{"compound": "aqueous [Cd(OH)3(H2O)2]⁻", "system": "trigonal bipyramidal, singlet", "method": "B3LYP-D4/C-PCM with 12 explicit outer waters", "average Cd–O(hydroxide) bond length [Å]": 2.196, "average Cd–O distance to the coordinated water molecules [Å]": 2.513, "average number of H-bonds donated to outer-shell waters": 7, "mean number of H-bonds accepted by the solute from the outer waters": 7}